IrScY in Pnma, (001) surface, 12.8-Å-thick slab; HISS; calculated band gap 0.00 eV
Zr5Rh4Cu in P4/mmm, (110) surface, 9.3 Å film; HSE06; calculated band gap 0.00 eV
SbP5 in P2_1/m, (001) surface, 16.3-Å-thick slab; rVV10; calculated band gap 0.00 eV
CoIrLa6 in R-3, (10-10) surface, 5.9-Å-thick slab; HSE06; calculated band gap 0.00 eV
Cs2MnBr6 in Fm-3m, (110) surface, 11.2 Å film; HSE06; calculated band gap 1.22 eV
NiZrSi in I4/mmm, (001) surface, 12.9-Å-thick slab; optB86b-vdW; calculated band gap 0.00 eV
Fe2RuBa3O9 in P-3m1; HSE06; calculated band gap 0.00 eV
ZnCsBr3 in C2/m; HSE06; calculated band gap 5.06 eV